Compound & Space group & Theory & Result \\
\hline
C$_{2}$H$_{10}$F$_{4}$MoN$_{2}$O$_{2}$ & P$\bar{1}$, no. 2 & r2SCAN+U+rVV10 & shortest N–H bond length 1.03 Å; shortest H–C bond length 1.09 Å; shortest H–F bond length 1.65 Å; shortest Mo–O bond length 1.70 Å; shortest Mo–F bond length 1.91 Å \\
Bi$_{2}$CoO$_{6}$ & P4$_{2}$/mnm, no. 136 & r2SCAN+U & shortest Co–O bond length 2.05 Å; shortest Bi–O bond length 2.11 Å \\
NiRh$_{3}$Ga & Cmcm, no. 63 & r2SCAN & shortest Rh–Ga bond length 2.57 Å; shortest Ni–Rh bond length 2.58 Å \\
Sr$_{3}$TeO$_{4}$I$_{2}$ & Amm2, no. 38 & r2SCAN & shortest Te–O bond length 2.00 Å; shortest Sr–O bond length 2.44 Å; shortest Sr–I bond length 3.50 Å \\
RbGeON & Pca2$_{1}$, no. 29 & r2SCAN & shortest Ge–O bond length 1.74 Å; shortest Ge–N bond length 1.86 Å; shortest Rb–O bond length 2.76 Å \\
Sc$_{2}$ZrIr$_{3}$ & P4/mmm, no. 123 & r2SCAN & shortest Sc–Ir bond length 2.78 Å; shortest Zr–Ir bond length 2.83 Å \\
Cu$_{3}$Zn$_{4}$ & P6$_{3}$/m, no. 176 & r2SCAN & shortest Cu–Zn bond length 2.57 Å; d$_{NN}$(Zn–Zn) 2.60 Å \\
TaMn$_{2}$Ga$_{5}$ & I4/mmm, no. 139 & r2SCAN & shortest Mn–Ga bond length 2.61 Å; shortest Ta–Ga bond length 2.72 Å \\
Li$_{4}$Fe$_{3}$TeO$_{12}$ & P2, no. 3 & r2SCAN+U & shortest Fe–O bond length 1.79 Å; shortest Te–O bond length 1.87 Å; shortest Li–O bond length 1.89 Å \\
SrCaMgAsP & Cmc2$_{1}$, no. 36 & r2SCAN+rVV10 & shortest Mg–As bond length 2.60 Å; shortest Mg–P bond length 2.64 Å; shortest Ca–As bond length 2.93 Å; shortest Sr–As bond length 3.14 Å \\
C$_{2}$H$_{14}$Mn$_{2}$N$_{2}$O$_{10}$P$_{2}$ & P1, no. 1 & r2SCAN+U+rVV10 & shortest H–O bond length 0.98 Å; shortest N–H bond length 1.03 Å; shortest H–C bond length 1.09 Å; shortest P–O bond length 1.53 Å; shortest Mn–O bond length 2.10 Å \\
La$_{3}$NiGa$_{3}$Sn$_{2}$ & P$\bar{6}$2m, no. 189 & r2SCAN & shortest Ni–Ga bond length 2.75 Å; shortest La–Ni bond length 2.83 Å; shortest Ga–Sn bond length 3.08 Å \\
Y$_{12}$Co$_{6}$Sn & Im$\bar{3}$, no. 204 & r2SCAN & d$_{NN}$(Co–Co) 2.16 Å; shortest Y–Co bond length 2.71 Å; shortest Y–Sn bond length 3.49 Å \\
C$_{4}$H$_{20}$N$_{18}$O$_{2}$ & P$\bar{1}$, no. 2 & r2SCAN+rVV10 & shortest H–O bond length 0.98 Å; shortest H–N bond length 1.01 Å; d$_{NN}$(N–N) 1.31 Å; shortest C–N bond length 1.33 Å \\
Zr$_{3}$Cu$_{2}$Zn$_{9}$ & Immm, no. 71 & r2SCAN & d$_{NN}$(Zn–Zn) 2.40 Å; shortest Cu–Zn bond length 2.48 Å; shortest Zr–Cu bond length 2.86 Å; shortest Zr–Zn bond length 2.93 Å \\
TiNbNi & Ima2, no. 46 & r2SCAN & d$_{NN}$(Ni–Ni) 2.43 Å; shortest Ti–Ni bond length 2.58 Å; shortest Nb–Ni bond length 2.60 Å \\
PdGa$_{12}$Al$_{6}$ & R$\bar{3}$, no. 148 & r2SCAN & shortest Pd–Ga bond length 2.57 Å; shortest Ga–Al bond length 2.63 Å \\
Mg$_{2}$ScWO$_{6}$ & P1, no. 1 & r2SCAN+U & shortest W–O bond length 1.86 Å; shortest Mg–O bond length 2.01 Å; shortest Sc–O bond length 2.02 Å \\
SrPdIn$_{2}$ & Cmcm, no. 63 & r2SCAN & shortest Pd–In bond length 2.79 Å; shortest Sr–Pd bond length 3.07 Å \\
NiCo$_{2}$F$_{6}$ & P4$_{2}$/mnm, no. 136 & r2SCAN+U & shortest Ni–F bond length 2.00 Å; shortest Co–F bond length 2.02 Å \\
ordered Sc$_{3}$AsSe$_{0.5}$S$_{1.5}$ & C2/m, no. 12 & r2SCAN & shortest Sc–S bond length 2.58 Å; shortest Sc–As bond length 2.67 Å; shortest Sc–Se bond length 2.76 Å \\
Sr2Zn3AlSn4 & P-4m2 & r2SCAN & shortest Zn–Sn bond length 2.62 Å; shortest Al–Sn bond length 2.78 Å; shortest Sr–Zn bond length 3.57 Å \\
C$_{10}$H$_{12}$Br$_{10}$S$_{8}$ & P$\bar{1}$, no. 2 & r2SCAN+rVV10 & shortest C–H bond length 1.09 Å; d$_{NN}$(C–C) 1.39 Å; shortest C–S bond length 1.68 Å; shortest C–Br bond length 1.85 Å; d$_{NN}$(Br–Br) 2.39 Å \\
SrLaAgTeSe$_{2}$ & Cmcm, no. 63 & r2SCAN+rVV10 & shortest Ag–Se bond length 2.64 Å; shortest Ag–Te bond length 2.78 Å; shortest La–Se bond length 3.02 Å; shortest Sr–Se bond length 3.23 Å \\